First-principles data

Calculations on Ta2Be [I4/mcm, tetragonal] (single-crystalline, (001) top surface, in-plane current with I ⟂ [100], specularity parameter p = 0 at all surfaces) with r²SCAN + a Boltzmann size-effect model (remark: not checked against measurements; its bulk resistivity comes from a calculation that missed its lab check) yield a thin-film resistivity at 295 K and 5 nm thickness of 50.3 μΩ·cm, a thin-film resistivity at 295 K and 10 nm thickness of 43.0 μΩ·cm and a thin-film resistivity at 295 K and 20 nm thickness of 39.4 μΩ·cm. With r²SCAN on r²SCAN+rVV10 geometries, we obtain for intact adsorbed HCl on non-crystalline Al2O3 carrying 7.2 fluorine atoms per nm² of surface (surface concentration Γ = 0.90 nm⁻²) (remark: one small patch, and a learned potential made the glass; the surface is metastable, as it has a lower form; a bond of the surface opens) a ΔE_vac (adsorbate-covered minus adsorbate-free surface) of -0.01 eV.